[r2SCAN+D3(BJ)-ATM] Sc2C (P-3m1), +1% biaxial strain in the (0001) plane: average volume per atom = 18 Å3/atom
[HSE06] Ti2GaGe3 (Amm2), +0.8% biaxial strain in the (001) plane (remark: doubtful: the k-mesh, or the interpolation on it, may be too coarse): DOS near E_F (about ±0.2 eV) = 0.251 states/eV per atom
[DD-PBE0] monoclinic La2HfZrO7 (Cm, #8), at 15 GPa: theoretical band gap E_g = 5.0 eV
[PBEsol] monoclinic Mg2NiN2 (C2/m, #12), -1.5% biaxial strain in the (001) plane (remark: without LO-TO splitting): highest Γ-point phonon frequency = 711 cm⁻¹
[HISS] tetragonal BaZnAl3 (I4mm, #107): average volume per atom = 23 Å3/atom
[LDA] rhombohedral RbInO2 (R-3m, #166), on the lattice of KInO2: theoretical direct gap E_g,dir = 2.551 eV
[r2SCANh] orthorhombic Cs3Au2Br (Immm, #71), at 1 GPa: average volume per atom = 45 Å3/atom
[HSE06] monoclinic SrGeNb2O8 (C2/m, #12), -1% biaxial strain in the (001) plane: average volume per atom = 15 Å3/atom
[vdW-DF3-opt2] hexagonal MgGa2 (P6/mmm, #191): DOS near E_F (about ±0.2 eV) = 0.320 states/eV per atom, average Fermi velocity = 12.67 10⁵ m/s
[LAK] monoclinic Ag2MnSiS3Se (Cm, #8): largest on-site spin moment = 4.420 Bohr magnetons
[PET-OMat-S+D3(BJ) (machine-learned potential)] cubic LiGaC (F-43m, #216): bulk modulus B = 119 GPa
[LDA] rhombohedral Li2CdGeBr6 (R3, #146): average electronic part of the relative permittivity = 4.940, n_∞ (orientational average) = 2.223, signed birefringence (n_ε − n_ω) = 0.023
[r2SCAN] monoclinic Pb2CdSeS2 (C2/c, #15): mass per unit volume = 7.268 g cm⁻³, average distance from each atom to its closest neighbor = 2.815 Å, cell parameter a = 7.253 Å, length of lattice vector b = 12.48 Å, c lattice constant = 7.260 Å, lattice parameter β (conventional cell) = 111.3 deg
[PBEsol] tetragonal CaCo2GeP (I4mm, #107): heat of formation = -0.8 eV per atom
[PBEsol] SiTe2 (I-42d): G_VRH = 9.81 GPa, E_VRH = 24.71 GPa, elastic stiffness c11 = 35.14 GPa, elastic stiffness c12 = -2.24 GPa, elastic stiffness c13 = 17.59 GPa, elastic stiffness c33 = 25.40 GPa
[TM] CsKLiInCl6 (P3m1): heat of formation = -1.8 eV per atom